DFT results

| crystal | space group | functional | remark | result | expt. |
|---|---|---|---|---|---|
| CuMg$_2$GaSe$_4$ | I$\bar{4}$2m, No. 121 | hybrid DFT (HSE06) | - | electronic part of the relative permittivity (ε$_{el}$) 5.61; refr. index 2.37; n$_{max}$ − n$_{min}$ 0.062; sub-bandgap reflectance 0.165; electronic contribution to the polarizability 27.8 Å³ per formula unit | - |
| CdCl2-type nickel chloride | - | hybrid DFT (HSE06) | - | electronic part of the relative permittivity (ε$_{el}$) 3.58; refr. index 1.89; n$_{max}$ − n$_{min}$ 0.225; sub-bandgap reflectance 0.095; electronic contribution to the polarizability 6.60 Å³ per formula unit | - |
| zinc manganite (ZnMn$_2$O$_4$) | I4$_1$/a, No. 88 | r2SCAN+U and HSE06 | - | electronic part of the relative permittivity (ε$_{el}$) 4.71; ionic dielectric constant 6.12; refr. index 2.17; n$_{max}$ − n$_{min}$ 0.187; sub-bandgap reflectance 0.136; electronic contribution to the polarizability 9.90 Å³ per formula unit | ZnMn2O4 (hetaerolite, I41/amd): refractive index = 2.14 (at 589 nm, along c) |
| Ba$_2$TaO$_5$ | Pnma, No. 62 | hybrid DFT (HSE06) | - | electronic part of the relative permittivity (ε$_{el}$) 4.50; refr. index 2.12; n$_{max}$ − n$_{min}$ 0.390; sub-bandgap reflectance 0.129; electronic contribution to the polarizability 16.5 Å³ per formula unit | - |
| YHfF$_7$ | P2$_1$, No. 4 | hybrid DFT (HSE06) | - | electronic part of the relative permittivity (ε$_{el}$) 2.12; refr. index 1.46; n$_{max}$ − n$_{min}$ 0.010; sub-bandgap reflectance 0.034; electronic contribution to the polarizability 8.95 Å³ per formula unit | - |
| BiCrAsO$_6$ | C2, No. 5 | hybrid DFT (HSE06) | - | electronic part of the relative permittivity (ε$_{el}$) 5.52; refr. index 2.35; n$_{max}$ − n$_{min}$ 0.188; sub-bandgap reflectance 0.162; electronic contribution to the polarizability 15.3 Å³ per formula unit | - |
| CuMgPtO$_4$ | Imma, No. 74 | hybrid DFT (HSE06) | - | electronic part of the relative permittivity (ε$_{el}$) 4.90; refr. index 2.21; n$_{max}$ − n$_{min}$ 0.410; sub-bandgap reflectance 0.143; electronic contribution to the polarizability 10.4 Å³ per formula unit | - |
| BaAl2GeS6 | P1 | hybrid DFT (HSE06) | - | electronic part of the relative permittivity (ε$_{el}$) 4.74; refr. index 2.18; n$_{max}$ − n$_{min}$ 0.065; sub-bandgap reflectance 0.137; electronic contribution to the polarizability 31.2 Å³ per formula unit | - |
| BiMgMnO$_6$ | P$\bar{1}$, No. 2 | r2SCAN+U and HSE06 | - | electronic part of the relative permittivity (ε$_{el}$) 10.8; ionic dielectric constant 22.1; refr. index 3.28; n$_{max}$ − n$_{min}$ 2.023; sub-bandgap reflectance 0.284; electronic contribution to the polarizability 18.5 Å³ per formula unit | - |
| SrCuAs$_2$O$_7$ | P2$_1$/c, No. 14 | r2SCAN and HSE06 | - | electronic part of the relative permittivity (ε$_{el}$) 3.08; ionic dielectric constant 4.94; refr. index 1.76; n$_{max}$ − n$_{min}$ 0.064; sub-bandgap reflectance 0.075; electronic contribution to the polarizability 14.6 Å³ per formula unit | - |
| Li$_2$MnSnS$_4$ | Pc, No. 7 | r2SCAN and HSE06 | - | electronic part of the relative permittivity (ε$_{el}$) 4.41; ionic dielectric constant 2.58; refr. index 2.10; n$_{max}$ − n$_{min}$ 0.051; sub-bandgap reflectance 0.126; electronic contribution to the polarizability 22.5 Å³ per formula unit | - |
| CaAgScSe$_3$ | P2$_1$/m, No. 11 | hybrid DFT (HSE06) | - | electronic part of the relative permittivity (ε$_{el}$) 7.32; refr. index 2.71; n$_{max}$ − n$_{min}$ 0.145; sub-bandgap reflectance 0.212; electronic contribution to the polarizability 22.4 Å³ per formula unit | - |
| BaMgAsF | P4/nmm, No. 129 | hybrid DFT (HSE06) | - | electronic part of the relative permittivity (ε$_{el}$) 5.48; refr. index 2.34; n$_{max}$ − n$_{min}$ 0.363; sub-bandgap reflectance 0.161; electronic contribution to the polarizability 13.3 Å³ per formula unit | - |
| AgBiMo2O8 | I-4m2 | DFT (r2SCAN) | has imaginary modes | electronic part of the relative permittivity (ε$_{el}$) 4.52; refr. index 2.13; n$_{max}$ − n$_{min}$ 0.195; sub-bandgap reflectance 0.130; electronic contribution to the polarizability 23.8 Å³ per formula unit; ω$_{LO}$,max 911 cm^-1 | - |
| Ba$_4$AgAuO$_6$ | Cmcm, No. 63 | DFT (r2SCAN) | - | electronic part of the relative permittivity (ε$_{el}$) 4.96; ionic dielectric constant 11.5; refr. index 2.23; n$_{max}$ − n$_{min}$ 0.065; sub-bandgap reflectance 0.145; electronic contribution to the polarizability 29.9 Å³ per formula unit | - |
| cesium magnesium iodide (CsMgI$_3$) | P6$_3$/mmc, No. 194 | hybrid DFT (HSE06) | - | electronic part of the relative permittivity (ε$_{el}$) 3.48; refr. index 1.87; n$_{max}$ − n$_{min}$ 0.018; sub-bandgap reflectance 0.091; electronic contribution to the polarizability 21.7 Å³ per formula unit | - |